| Formula | System | Theory | Remark | Result |
|---|---|---|---|---|
| amorphous indium gallium zinc oxide with an atomic ratio of In:Ga:Zn = 1:1:4 | 84 O atoms, sample 6, generated by quenching, no defect introduced | HSE06 on r2SCAN geometries | such values missed their lab check; a learned potential made the glass | mean absolute ¹⁷O NQCC (C_Q) over all O nuclei 3.14 MHz; site-averaged magnitude of the ¹⁷O NMR quadrupolar coupling C_Q (25 sites with 3 metal atoms in the first coordination shell) 4.61 MHz; site-averaged magnitude of the ¹⁷O NMR quadrupolar coupling C_Q (59 sites with 4 metal atoms in the first coordination shell) 2.51 MHz |
| a-In-Ga-O (cation ratio In:Ga = 1:2) | 108 O atoms, sample 6, generated by quenching, no defect introduced | r2SCAN | such values missed their lab check; a learned potential made the glass | mean absolute ¹⁷O NQCC (C_Q) over all O nuclei 4.66 MHz; site-averaged magnitude of the ¹⁷O NMR quadrupolar coupling C_Q (84 sites with 3 metal atoms in the first coordination shell) 5.12 MHz; site-averaged magnitude of the ¹⁷O NMR quadrupolar coupling C_Q (22 sites with 4 metal atoms in the first coordination shell) 2.78 MHz |
| amorphous indium gallium zinc oxide with an atomic ratio of In:Ga:Zn = 1:2:1 | 99 O atoms, sample 7, generated by quenching, no defect introduced | r2SCAN | such values missed their lab check; a learned potential made the glass | mean absolute ¹⁷O NQCC (C_Q) over all O nuclei 4.07 MHz; site-averaged magnitude of the ¹⁷O NMR quadrupolar coupling C_Q (58 sites with 3 metal atoms in the first coordination shell) 5.13 MHz; site-averaged magnitude of the ¹⁷O NMR quadrupolar coupling C_Q (40 sites with 4 metal atoms in the first coordination shell) 2.59 MHz |